Within r2SCAN molecular dynamics, the recoil ejection of Au from the surface of uncovered Au(111) substrate (outermost gold atom, bonded to 9 Au neighbors in the surface, launched outward along the normal with 4.587 eV, 0.87 nm² surface cell at 0 K, one trajectory) is found to have a kinetic energy of the Au along the normal (at 24.65 fs) of 4.36 eV, a kinetic energy of the Au along the normal (at 51.46 fs) of 3.79 eV, a kinetic energy of the Au along the normal (at 75.64 fs) of 3.14 eV, a kinetic energy of the Au along the normal (at 108.41 fs) of 2.28 eV, a kinetic energy of the Au along the normal (at 144.41 fs) of 1.53 eV and a kinetic energy of the Au along the normal (at 192.41 fs) of 0.90 eV.